DFT results

BrOPa in #12 | r²SCAN+rVV10 | Br quadrupolar coupling constant CQ (absolute value) 25.3 MHz | highest NQR transition frequency for Br 12.7 MHz
AsORuTb in #129 | r2SCAN meta-GGA | As quadrupolar coupling constant CQ (absolute value) 48.2 MHz | highest NQR transition frequency for As 24.1 MHz | electric field gradient Vzz at O 0.00 ×10²¹ V/m²
BiCaMg2P in #156 | r²SCAN+rVV10 | Bi quadrupolar coupling constant CQ (absolute value) 230 MHz | highest NQR transition frequency for Bi 38.4 MHz | electric field gradient Vzz at P -1.64 ×10²¹ V/m² | (Vxx − Vyy)/Vzz at the P site 0.00
C2Ta2V in #166 | r2SCAN meta-GGA | V quadrupolar coupling constant CQ (absolute value) 1.80 MHz | highest NQR transition frequency for V 0.385 MHz | electric field gradient Vzz at C 0.23 ×10²¹ V/m² | (Vxx − Vyy)/Vzz at the C site 0.00
InAs2Se6 in C2/c | r²SCAN+rVV10 | As quadrupolar coupling constant CQ (absolute value) 110 MHz | highest NQR transition frequency for As 62.4 MHz
CaIn2Te4 in #87 | r²SCAN+rVV10 | In quadrupolar coupling constant CQ (absolute value) 39.4 MHz | highest NQR transition frequency for In 6.56 MHz | electric field gradient Vzz at Te -33.8 ×10²¹ V/m² | (Vxx − Vyy)/Vzz at the Te site 0.27
As3Cu4La in #123 | r2SCAN meta-GGA | Cu quadrupolar coupling constant CQ (absolute value) 7.69 MHz | highest NQR transition frequency for Cu 3.95 MHz
Br8ORe2 in #2 | r²SCAN+rVV10 | O quadrupolar coupling constant CQ (absolute value) 1.91 MHz | highest NQR transition frequency for O 0.561 MHz